Computed values

crystal  system  theory  remark  result
ZnO (space group P63mc) doped with 2.6×10²¹ cm⁻³ Se (6.25% of the O sublattice)  non-SOC calculation, ordered array of neutral impurities, host at its undoped r2SCAN lattice constants  TASK on r²SCAN geometries  not checked against measurements; the valence band edge is ill-defined  computed mean energy of the lowest impurity band in the gap (above the valence band edge) 0.06 eV; computed bottom of the lowest impurity band in the gap (above the valence band edge) -0.13 eV; computed top of the lowest impurity band in the gap (above the valence band edge) 0.64 eV; filling of the lowest impurity band in the gap 100 %; share on Se of the lowest impurity band in the gap 25 %; share on Se's neighbors of the lowest impurity band in the gap 22 %
glassy ZrF₄  reaction Zr* + 4 F* + 3 SiCl4(g) → Zr vacancy + ZrFCl3(g) + 3 SiFCl3(g) at a top Zr atom (originally bonded to 6 F), 1.39 nm^2 surface supercell  RPBE//r²SCAN+rVV10  r2SCAN+rVV10 missed its lab check on which materials etch; one site of one small amorphous model  overall reaction energy, normalized per atom removed 0.67 eV
the reaction N(CH3)2* → CH3NCH2* + H* on Si-terminated tetragonal WSi2(112)  -  RPBE//rev-vdW-DF2  -  activation barrier relative to the adsorbed reactant 1.34 eV
I-covered Cu(100) (1.0 I atoms per nm² on the terrace)  etch step *CuI + *I → CuI2(g) (the Cu is an adatom, and takes I from the terrace), 1.01 nm^2 surface supercell  r²SCAN+rVV10  -  ΔZPE of the barrier 0.00 eV